Computed values

formula	symmetry	method	K0 [GPa]
monoclinic Ga₃Al₂N₂Sb₃	No. 8	PBEsol	70
monoclinic Sc₆Bi₃SbTe₂	No. 5	MACE-MPA-0 (machine-learned potential)	60
orthorhombic GaB₃P₄	No. 38	PET-MAD-S 1.6 (machine-learned potential)	129
Sc2AgGa2	C2/m	PBEsol	91